DFT results

According to r2SCAN+rVV10, a full inhibitor layer of HCOOH (bound by HCOOH → CHO2* + ½ H2) on bare Mo(110) surface (1.54 nm² periodic slab, molecular surface concentration 7.2 nm⁻²) (remark: the full layer is bonded otherwise than a lone molecule) has an average O-Mo bond length to the surface of 2.10 angstrom, a Bader charge of the largest adsorbed moiety of a molecule, averaged over the molecules of -0.69 e and a shift in the slab cell's dipole moment on inhibitor coverage, relative to the uninhibited surface (positive end towards vacuum counted as positive) of 1.26 e Å.